F-terminated bixbyite In2O3(111) (3.4 F nm⁻²), top In atom (originally bonded to 3 O and 3 F) carrying 2 CH3COO (the surface has 2 F fewer), 1.78 nm² surface cell by r2SCAN+rVV10 (remark: a state may be metastable) → QTAIM charge of the In atom 1.99 e, sum of the Bader charges of the ligands -1.37 e, Δz of the In atom (positive outward) -0.06 Å, length of the shortest bond between In and a surface atom 2.09 Å, number of remaining In–surface bonds 4
vapor-phase conversion of ZrCl4 and Ga(CH3)3 into Zr(CH3)Cl3 and Ga(CH3)2Cl by exchange of ligands by ωB97X-D3(BJ) → d(Zr-Cl) for the reacting bond of reactant 1 2.31 Å, Zr–Cl Mayer bond order in the first reactant (reacting bond) 1.12, Hirshfeld charge of Zr in the first reactant 0.63 e, Ga–C bond length (reacting bond, second reactant) 1.97 Å, Mayer bond index for the Ga-C bond that reacts in the second reactant 1.03, Hirshfeld charge on Ga in the second reactant 0.52 e
amorphous HfO2 with 6.7 OH per nm², surface Hf atom (bonded to 6 O, and to N of the adsorbate; 2.9 Å below the adsorbate-free surface's top heavy atom) beside intact adsorbed Mo(NMe2)4, coverage 0.84 per nm² by PBEsol ΔSCF on r2SCAN+rVV10 geometries (remark: its lab check passed, but had no case like this; one small patch, and a learned potential made the glass; a lower magnetic state wasn't used; at best metastable, as a reacted form is lower; less sure, as electrons probably drifted into a level that the hole pulls down; less sure for a transition metal in a compound) → Hf 4f7/2 core-level shift with respect to the substrate line 0.23 eV
alpha-Al2O3 (R-3c), Cl on O's site next to Si on Al's site, charge +1, spin 1/2, about C1 symmetry, nucleus: Cl with 3 Al at 2.12 to 2.23 Å and 1 Si at 2.38 Å, part of the defect, 2.38 Å from the atom with the most spin by DFT-HSE06 (remark: this charge is never the stable one) → atomic spin population (Voronoi partitioning) 0.106 electrons, s contribution to the site's PAW-sphere spin magnetisation 0.008 electrons, p-orbital spin population in the atom's PAW sphere 0.036 electrons, Nd↑ − Nd↓ in the atom's PAW sphere 0.031 electrons